Simulation summary

Y2GaN3 (Cm) was studied in TPSS, where its volume per atom equals 15.4 Å^3/atom. RbAgCl2 (P-3m1) was studied in PBE+D3(BJ) (remark: without LO-TO splitting), where its highest phonon wavenumber at q = 0 (without LO–TO splitting) equals 179 cm-1.